First-principles data

[r2SCAN0+SOC] InGaAl4N3P3 [Cm], -1.5% uniaxial deformation along [100]: calculated lowest direct band-gap energy E_dir = 2.276 eV, ΔE vs. the undeformed cell = 2.009 meV atom⁻¹, σ_uniaxial (tensile > 0) = -2.743 GPa
[LDA] Ag3AuS2 [R32]: hole effective mass m_h* harmonically averaged over directions = 0.877 m₀
[r2SCAN+D3(BJ)] ordered TlGaS0.5Se1.5 [R3m]: density ρ = 6.382 g cm⁻³, average distance from each atom to its closest neighbor = 2.548 Å, unit cell dimension a = 3.873 Å, c-axis length = 49.10 Å, avg. NN distance at the Tl site (4 neighbors) = 2.653 Å
[HSE06] Sn2Ge3C [Imm2] (remark: without LO-TO splitting): highest-frequency Γ mode without LO–TO splitting = 650 1/cm